| Formula | Case | Method | Remark | Free-surface segregation energy from a substitutional site in bulk CoSi (negative if bound) (antisite atom on the TiN fracture surface) [eV] |
|---|---|---|---|---|
| Si substituting for Co at the coincidence interface of B20 CoSi(001) with TiN(001) | one antisite atom per 0.77 nm², matched at 4:9 surface cells, rotated by 0°, TiN strained by -2.4% and -2.4% | r²SCAN | not checked against measurements; an idealized interface, with no sites tried inside the TiN; r2SCAN probably overstates its magnetism; the host has moments that may be an artifact; the interface was relaxed in a higher electronic state | -1.03 |